| Formula | Symmetry | System | Functional | Remark | Highest optical phonon frequency at Γ [cm^-1] |
|---|---|---|---|---|---|
| 3R delafossite YCuO$_2$ | - | - | PBEsol | without LO-TO splitting | 674 |
| ordered Mg$_{0.5}$Zn$_{0.5}$Se$_{0.75}$Te$_{0.25}$ | Pm, no. 6 | - | PBEsol | without LO-TO splitting | 302 |
| wurtzite CdSe | - | - | Stillinger-Weber (force field) | without LO-TO splitting | 260 |
| ordered Sn$_{0.5}$Ge$_{0.5}$Se$_{0.5}$Te$_{0.5}$ | R3m, no. 160 | - | PBEsol | without LO-TO splitting | 165 |
| NiRhAl2 | I-4m2 | - | PBEsol | without LO-TO splitting | 369 |
| TlInSeCl$_6$ | I$\bar{4}$, no. 82 | uniaxially strained by -1.6% along [001] | r2SCAN | without LO-TO splitting | 291 |
| Ag$_3$PSe$_4$ | P$\bar{4}$3m, no. 215 | - | SevenNet-l3i5 (machine-learned potential) | without LO-TO splitting | 353 |
| BiSb3Se6 | Pm | - | rVV10 | without LO-TO splitting | 187 |